First-principles data

Q: What does MACE-MPA-0 (machine-learned potential) give for Ti2WFe3 (space group P4/mmm)?
A: The GH is 79.86 GPa, the modulus of elasticity (Hill average) is 208.6 GPa, the C11 is 257.2 GPa, the C12 is 97.14 GPa, the C13 is 160.6 GPa and the C33 is 293.6 GPa.

Task: estimate the DFT (LDA) result for S1 Se5 Sn2 Ti1 (space group #156).
Answer: GH 21.08 GPa, modulus of elasticity (Hill average) 53.27 GPa, C11 121.0 GPa, C12 32.05 GPa, C13 17.44 GPa and C33 32.78 GPa